DFT results

| compound | symmetry | case | method | remark | result |
|---|---|---|---|---|---|
| amorphous SiCN:H with a hydrogen content of 39 at.% (simulation cell Si36N22C28H54) | - | reaction Si-C + HCl → Si-Cl + H-C of one molecule with one Si-C bond, local environment of one typical 1.91 Å bond: 1 N and 3 C around the attacked Si, 4 Si around the leaving C, whose remaining bonds make 99°, 102° and 108° with that bond | rev-vdW-DF2 on r2SCAN+rVV10 geometries | the same calculation in r2SCAN+rVV10 missed its lab check on reaction energies; the glass is a bond-switching model; the molecule splits at another bond first | ΔE_rxn (vs. free molecule + empty glass, negative = favourable) 0.36 eV |
| gas-phase abstraction Ir(acac)(cod) + OH → Ir(CH3C(O)CHC(CH2)O)(cod) + H2O | - | acac: acetylacetonate, cod: 1,5-cyclooctadiene | ωB97X-D3(BJ) | - | reaction entropy change ΔS at 298 K and a pressure of 1 bar 7.3 J/(mol K); ΔZPE_rxn -1.4 kJ/mol |
| unsupported 8-cation-layer Hf0.5Zr0.5O2 (110) slab cleaved from the monoclinic P21/c phase | - | interleaved Hf and Zr planes, top and bottom surfaces each with 3 H2O adsorbed per 38 Å² cell | r2SCAN+rVV10 | not checked against measurements; sensitive to the arrangement of H | abs. face-to-face vacuum-level offset 0.11 eV; ionisation potential shift relative to the clean slab (measured from the bulk valence band maximum, averaged over the two faces) 0.04 eV |
| HfO2 on Al2O3 (both amorphous) | - | Hf atom (bonded to 5 O at 2.02 to 2.34 Å and 1 Hf at 3.43 Å; 1.9 Å from the defect's centre; 2.2 Å into the amorphous HfO2 from the interface) at an O vacancy (charge 0; 3.1 Å into the amorphous HfO2 from the interface) in a stack | r2SCAN ΔSCF on HSE06 geometries | atoms' shifts narrowly missed their lab check; one small model of the interface; the frozen core made Hf's shifts 21% too large in test molecules | Hf 4f chemical shift from the average binding energy in the bulk-like region of the amorphous HfO2 in the absence of the defect -0.06 eV |
| layered hexagonal (held flat) Al0.75Sc0.25N with Ga on 50% of the cation sites | - | stress-free, one quasi-random Ga24Sc12Al12N48 cell | DFT-r2SCAN | not checked against measurements | energy difference from the wurtzite phase, E − E_wurtzite 246.5 meV per formula unit |
| Mo | Im-3m | under a constant hydrostatic tension of 2 GPa, in tension along [111], other stresses relaxed, stress and strain counted from the hydrostatic state | DFT-r2SCAN | - | strain perpendicular to both the pulling direction and [1-10] at 15% axial extension -4.3 %; strain perpendicular to both the pulling direction and [1-10] at 17.5% axial extension -4.8 %; strain perpendicular to both the pulling direction and [1-10] at 20% axial extension -5.4 % |
| amorphous oxide with a metal composition of In:Ga:Zn = 1:1:4 | - | O atom (bonded to 1 In and 2 Ga; 2.99 Å from the defect) at interstitial H (charge -1; as a hydroxyl; nearest metals Ga at 2.5 Å, In at 2.5 Å, In at 2.6 Å, In at 2.7 Å and Zn at 2.8 Å) | LAK on r2SCAN geometries | such values missed their lab check; a learned potential made the glass; it may ionize in a larger cell; metals trap two of the electrons, and in HSE06 such forms are almost never as stable as charge +1; includes a lasting rearrangement of the glass | C_Q(¹⁷O) 4.73 MHz |
| hydrogenated silicon nitride glass (SiN:H, H atomic fraction 20%) represented by Si44N62H26 | - | one HF molecule, most favorable site in one cell, center to nearest glass atom 2.1 Å before insertion, shortest contact after insertion 1.70 Å for H–N | r2SCAN+rVV10 | not checked against measurements; the glass is a bond-switching model; for the intact gas, which may also react with the glass | energy of solution from the gas phase (negative if energetically favourable) -0.70 eV; ZPE correction to E_sol 0.07 eV |
| β-Si3N4(0001) with 6.0 NH2 and 6.0 NH per nm² | - | N atom (in Cl4H2NSi2; bonded to 2 H and Si; donating an H bond to N) of the adsorbed product of the step N-Si(SiCl3)Cl2* + NH3 → N-Si(SiCl3)Cl(NH2)* + HCl (earlier: Si2Cl6 binds at N-H and loses Cl as HCl; SiCl3 = trichlorosilyl), coverage 0.67 per nm² | PBEsol ΔSCF on r2SCAN+rVV10 geometries | not checked against measurements; the product may have lower forms | N 1s core-level shift with respect to N bound to 3 H atoms in gaseous NH3 -3.04 eV |
| gaseous TaCl5(OH2) | - | name: aquapentachlorotantalum | r2SCAN-D4//ωB97X-D3(BJ) | not checked against measurements | IP_vert 10.01 eV; adiabatic IP 9.62 eV; VEA 1.83 eV; adiabatic electron affinity E_ea 2.19 eV; anion vertical electron detachment energy (VEDE) 2.52 eV |
| gas-phase dissociative electron attachment e⁻ + SiMe2Cl → SiMeCl⁻ + CH3 | - | - | CCSD(T)//ωB97X-D3(BJ) | not checked against measurements | 0 K thermochemical threshold energy 1.53 eV |
| gaseous VF4⁻ | - | triplet, anion of: vanadium tetrafluoride | ωB97X-D3(BJ) | - | vanadium–fluorine distance (centre to ligand) 1.838 Å; smallest F–V–F bond angle 109 °; widest angle at vanadium between two V–F bonds 110 ° |
| amorphous InZnO_x (In/Zn = 1/3) | - | Zn atom (bonded to 5 O at 1.96 to 2.39 Å), undefected host, quenched structure no. 2 | LAK on r2SCAN geometries | such values missed their lab check; a learned potential made the glass | C_Q (e²qQ/h) of ⁶⁷Zn 21.5 MHz |
| gas-phase EI fragmentation (CF3)2C=CH2 + e⁻ → [CF3C(CF2)CH2]⁺ + F + 2e⁻ | - | parent molecule: hexafluoroisobutene | r2SCAN-D4//ωB97X-D3(BJ) | - | 0 K thermochemical threshold energy 12.86 eV |
| N_O defect in a-In-Ga-Zn-O with a cation ratio of In:Ga:Zn = 5:1:3 | - | at an O site with original Zn–O bonds of 1.90 and 2.10 Å and In–O bonds of 2.11 and 2.15 Å | HSE06 (relaxed in HSE06) | a learned potential made the glass; not checked against measurements, and a related check on crystals missed; one site in one model | ΔE for filling V_O with ½N2 (q = +2 → -1, E_F = E_CBM, negative if favorable) 0.76 eV |
| alpha-MoSi2 | I4/mmm | As on Si's site | RPBE | not checked against measurements | relaxation volume 3.1 Å3; strain derivative of the formation energy under tensile biaxial strain in the (001) plane -92 meV/%; slope of defect formation energy vs. axial tensile strain, uniaxial stress in the [100] direction -35 meV/% |